1. TON-type SiO2 at 313 K and 8 bar, CF4 alone: VASP (rev-vdW-DF2) heat of adsorption 32.5 kJ/mol
2. SiGeO$_4$-STF at T = 320 K and P = 2 bar, single-component Cl$_2$: VASP (rev-vdW-DF2) heat of adsorption 32.6 kJ/mol, barrier through the crystal 1.96 RT